We ran LDA on AgCu₂In [#123] and found that its volume is 14.7 Å³/atom. When GeSc2S2Te2 [I-4m2] is calculated with MACE-MPA-0 (machine-learned potential), the volume is 25.1 Å³/atom. When ZrTaSiGe [#47] is calculated with PET-MAD-S 1.6 (machine-learned potential), the volume is 17.4 Å³/atom. We ran PBEsol on Na₂PO₈I [#143] and found that its volume is 28.7 Å³/atom.